Computed values

compound; symmetry; method; remark; result
ZnSe/MgSe on Zn0.5Mg0.5Se(001); -; HSE06 with spin–orbit coupling; -; "electron barrier from the first layer into the second 0.468 eV; hole barrier from the first layer into the second 0.928 eV; computed first layer's gap 2.15 eV; computed second layer's gap 3.54 eV"
Fm-3m YP(100) on F-43m InP(110); -; r2SCAN+rVV10; -; "shortest distance across 2.72 Å; interface dipole -1.03 eV"
ScAlN2 (010) [wurtzite (10-10)] covered by CaO (100); -; r2SCAN+rVV10; -; "work of separation 1.35 J/m²; shortest distance across 2.19 Å; interface dipole -0.929 eV"
InGaSb2 (001) [zincblende (100)] covered by Y2BiO2 (001); -; r2SCAN+rVV10; -; "shortest distance across 3.10 Å; interface dipole 0.0220 eV"
hexagonal Ti4GeN3; P63/mmc, #194; DFT (r2SCAN); -; net magnetic moment 0.00 μB/atom
F-43m BAs(111)B on R-3m NaYS2(0001); -; r2SCAN+rVV10; -; "work of separation 0.475 J/m²; shortest distance across 1.86 Å; interface dipole 2.95 eV"
MoSe2 (0001) covered by Ho2O2Se (0001), lattice match 2; -; r2SCAN+rVV10; -; "work of separation 0.371 J/m²; shortest distance across 3.08 Å; interface dipole 0.0767 eV"
P63/mmc Hf3Al3C5(0001) on P63mc CdS(10-10); -; r2SCAN+rVV10 with HSE06 band edges; this method failed a lab check: a barrier's change between two metals on one substrate; "electron barrier 0.0654 eV; hole barrier 2.13 eV"